According to SevenNet-l3i5 (machine-learned potential), CoNi3Pd2 in P2/m, No. 10 (remark: without LO-TO splitting) has a top optical phonon of 278 cm⁻¹.
According to HSE06, MgZr4Ag in P4/mmm, No. 123 has an energy of formation of -0.05 eV per atom.
At the rMS-RPBEl level, LiLa2CuO2Te2 in P-4m2, No. 115 shows an energy of formation of -2.06 eV per atom.
At the PBEsol level, SrCaO2 in P-4m2, No. 115 shows a static permittivity of 7.2.
According to PET-OMat-S (machine-learned potential), Sr2HfO4 in Pbam has a volume of 15.1 Å³ per atom.
According to GAM, ZnPbSn2P3Sb in P1, No. 1 (+1% biaxial strain in the (100) plane, other dimensions held) has an energy relative to the unstrained cell of 1.406 meV/atom and a mean in-plane stress, positive in tension of 0.835 GPa.
At the r2SCAN level, TiV2Ga3 in Cmmm, No. 65 (+2.4% uniaxial strain along [010]) shows a lattice constant a of 3.741 Å, a lattice constant b of 11.57 Å, a lattice constant c of 3.977 Å, a density of 6.923 g/cm³, a mean distance to the nearest neighbour of 2.655 Å and a shortest distance from Ga to its first shell of neighbours of 2.664 Å.
According to HSE12s, Zn2InN in P63/mmc, No. 194 has a computed band gap of 0.00 eV.
At the HSE06 level, CuGa2AsS2 in I-4m2 (-2% uniaxial strain along [100]) (remark: without LO-TO splitting) shows a top optical phonon of 358 cm⁻¹.
At the LDA level, SnGeSi4 in P3m1, No. 156 shows an energy of formation of 0.09 eV per atom.
According to AM05, Ti4WRu3 in P4/mmm, No. 123 has a volume of 14.4 Å³ per atom.
At the PET-OMat-S (machine-learned potential) level, CdHgS2 in P3m1, No. 156 shows a volume of 26.6 Å³ per atom.
According to HSE06, CuRhS2 in R-3m, No. 166 has a computed smallest direct gap of 2.303 eV.
At the LDA level, CdSiBr6 in R-3, No. 148 (remark: doubtful) shows a mean electronic relative permittivity of 5.665 and a long-wavelength refractive index (mean over directions) of 2.380.
According to r2SCAN, SrSi2 in P63/mmc has a resistivity from phonons at 300 K (in the basal plane) of 22.59 μΩ cm, a resistivity from phonons at 300 K (along c) of 26.51 μΩ cm, an electron-phonon coupling constant λ of 0.381 and an electrons' mean free path at 300 K of 10.16 nm.
At the PBEsol level, Sr3Sc2Au2O5Se2 in I4/mmm, No. 139 shows a mean electron mass of 0.28 electron masses.
According to PBEsol, Sr2Mg2Ag2Si3Ge in C2, No. 5 has a lowest optical phonon at the zone centre (negative if imaginary) of 83.14 cm⁻¹.
According to MACE-MPA-0 (machine-learned potential), PbZn3STe3 in R3m, No. 160 has a lowest optical phonon at the zone centre (negative if imaginary) of 11.55 cm⁻¹.
At the HSE06+BSE level, scheelite zirconium orthogermanate (+1.5% biaxial strain in the (001) plane) shows a refractive index at 589 nm with excitons of 2.207.
According to r2SCAN0, YInSe2 in R-3m has a computed band gap of 2.08 eV.
According to PBEsol+D3, Ca2Au2AsBi in P3m1, No. 156 has a density of states within about 0.2 eV of the Fermi level of 0.097 states/eV per atom.
At the MACE-MPA-0 (machine-learned potential) level, Hf2MoNi in P4/mmm, No. 123 shows a volume of 17.4 Å³ per atom.
At the HSE06 level, P2SSe2 in Immm, No. 71 shows a computed band gap of 0.00 eV.
According to r2SCAN+D3(BJ), InSbS3 in Cmc21 has a density of 4.661 g/cm³, a mean distance to the nearest neighbour of 2.583 Å, a lattice constant a of 3.782 Å, a lattice constant b of 19.02 Å, a lattice constant c of 6.590 Å and a mean distance from the Sb site to its 3 nearest neighbours of 2.564 Å.